When Cu(Hg) (site 4 of 4) in Hg7STe6 in #119 (1 in every 14 substituted) is calculated with r2SCAN, the substitution energy E_sub is 0.42 eV.
We ran r2SCAN on the (11-20) surface plane of Ti2CoAl in #160 (8.5 Å thick) (remark: doubtful) and found that its DOS near E_F (about ±0.2 eV) is 0.685 states/eV per atom, its spin polarization near the Fermi level is -3.44 % and its largest local magnetic moment (spin contribution) is 1.472 μB.
When the (001) surface plane of cadmium selenide in #136 (6.5 Å thick) is calculated with HSEsol (remark: doubtful: it includes the strain energy of another functional's geometry), the surface formation energy is 0.40 J m-2.
When the (11-20) surface plane of CsSnSbBr6 in #149 (11.2 Å thick) is calculated with vdW-DF-cx, the E_vac − E_VBM is 6.36 eV.
We ran MACE-MPA-0 (machine-learned potential) on the (110) surface plane of ZrAg4 in #87 (9.2 Å thick) and found that its surface formation energy is 0.96 J m-2.
We ran MS0 on neutral Ga(Sb) in Ga3AlP2Sb2 in #5 (32-atom host supercell) (remark: doubtful: the moment doesn't fit the electron count, so bands are partly filled on this k-mesh) and found that its calculated largest E_g near the Fermi energy is 0.845 eV and its calculated HOMO-LUMO energy gap ΔE_HL is 0.000 eV.
We ran r2SCAN on a neutral Al-on-S antisite (2-fold site) in Al2S3 in I41md (40-atom cell) and found that its total spin magnetic moment of the cell is 1 μB and its largest local magnetic moment (spin contribution) is 0.283 μB.
We ran r2SCAN on Ge(Bi) in Cu4BiP10 in #160 (1 in every 4 substituted) and found that its cell parameter a is 7.274 Å, its cell length c is 17.73 Å, its average distance from the dopant site to its 6 nearest neighbors is 2.589 Å and its relative change in mean atomic volume is -1.787 %.
We ran PET-MAD-S 1.6 (machine-learned potential) on a neutral N interstitial in Ti5Ru4Cu in P4/m (30-atom cell, from the pure elements) and found that its ΔE_f is -1.61 eV.
When Co substituting for Ni in NbNi2Si2 in I4/mmm (1 in 10) is calculated with r²SCAN+rVV10, the substitution energy E_sub is 0.27 eV.
When IrRuRh3Pt2 in #8 is calculated with r2SCAN, the mean separation ⟨d⟩ between ruthenium and its 12 closest neighbors is 2.705 Å and the mean separation ⟨d⟩ between iridium and its 12 closest neighbors is 2.713 Å.
When Sc2Pd2Pb in P4/mbm is calculated with LAK (remark: doubtful: it includes the strain energy of another functional's geometry), the E_form is -0.65 eV/atom.